{"formula": "reaction Ni(CH2CHCH2)(Cp)* → Ni(cyclo[CCHCHCHCH])(CH2CHCH2)* + H* on Al/Ni-terminated NiAl(110) precovered with 3.0 (Cp) per nm²", "case": "slab cell with a surface area of 1.64 nm²", "xc": "rev-vdW-DF2", "remark": "this method missed its lab check on clean surfaces' barriers", "Ea from the adsorbed reactant [eV]": 1.68, "TS energy vs. gas-phase reactant [eV]": 1.13}
{"formula": "reaction Al(CH3CH(CH2)CH3)2(N(CH3)2)* → Al(CH3CH(CH2)CH3)2* + N(CH3)2* on Al-terminated D023-ZrAl3(110)", "xc": "RPBE//rev-vdW-DF2", "Ea from the adsorbed reactant [eV]": 0.50, "TS energy vs. gas-phase reactant [eV]": 0.12}
{"formula": "dissociation of adsorbed SiH₂I₂ into SiH₂I* and I* on Si-terminated WSi₂(112) (tetragonal phase) bearing 4.8 CH₃ per nm²", "case": "slab cell with a surface area of 1.24 nm²", "xc": "RPBE//rev-vdW-DF2", "remark": "the barrier may be too high, as the path starts above the reactants' lowest state; the surface itself rearranges; the layer rearranges into a higher form than its reference, and a lower one may exist; the reactant is unbound in this method, so this means little", "Ea from the adsorbed reactant [eV]": 2.25}
{"formula": "bond scission of adsorbed CH₂CHCH that gives CH₂CHC* and H* on platinum (111)", "xc": "RPBE//rev-vdW-DF2", "Ea from the adsorbed reactant [eV]": 0.57}
{"formula": "reaction Rh(CH2CHCHCH2)(Cp)* → Rh(CH2CHCHCH)(Cp)* + H* on Rh(111) precovered with 5.7 NH per nm²", "case": "slab cell with a surface area of 1.57 nm²", "xc": "optB88-vdW//rev-vdW-DF2", "remark": "the same calculation in rev-vdW-DF2 missed its lab check on clean surfaces' barriers; an adsorbate's ring lies on the surface, and has nearly left its metal; an adsorbed state may be short-lived", "Ea from the adsorbed reactant [eV]": 0.96}
{"formula": "dissociation of MoCl₃* into MoCl₂* and Cl* on the Si-terminated Mo₃Si(110) surface precovered with 17.7 Si atoms/nm²", "case": "slab cell with a surface area of 1.35 nm²", "xc": "r2SCAN+rVV10//rev-vdW-DF2", "remark": "the same calculation in rev-vdW-DF2 missed its lab check on clean surfaces' barriers; the surface itself rearranges; an adsorbed state may be short-lived; the search may have missed a lower arrangement of the layer", "Ea from the adsorbed reactant [eV]": 0.26, "Ea of the reverse step, with the products adsorbed apart as the reference [eV]": 0.87}
{"formula": "N₂H₄* → NH₂NH* + H* on Mo(110) precovered with 3.6 PF₃/nm²", "case": "slab cell with a surface area of 1.12 nm²", "xc": "rev-vdW-DF2", "remark": "this method missed its lab check on clean surfaces' barriers; the barrier may be too high, as the path starts above the reactants' lowest state", "Ea from the adsorbed reactant [eV]": 0.88, "Ea of the reverse step, with the products adsorbed apart as the reference [eV]": 1.87, "ETS(covered) − ETS(clean), both relative to the gas phase [eV]": -0.35}
{"formula": "reaction Al(CH₃)₂Cl* → Al(CH₃)Cl* + CH₃* on Al-terminated Al₃Ta(110) precovered with 8.6 CH₃O per nm²", "case": "slab cell with a surface area of 1.4 nm²", "xc": "rev-vdW-DF2", "remark": "this method missed its lab check on clean surfaces' barriers; an adsorbed state may be short-lived; the layer has a lower arrangement that the search missed; the surface itself rearranges; the layer rearranges into a higher form than its reference, and a lower one may exist", "Ea from the adsorbed reactant [eV]": 1.71}